Simulation summary

B3LYP-D4/C-PCM with no outer waters predicts that the monocation [PbCl(H$_2$O)$_3$]⁺ in water solution (distorted seesaw, singlet) has a bond length from Pb to Cl of 2.640 Å, a shortest bond length from Pb to water of 2.508 Å and a longest bond length from Pb to water of 2.623 Å. B3LYP-D4/C-PCM with no outer waters predicts that the aqueous [PbCl$_3$]⁻ ion (S = 0 state in trigonal-pyramidal geometry) has a bond length from Pb to Cl of 2.699 Å.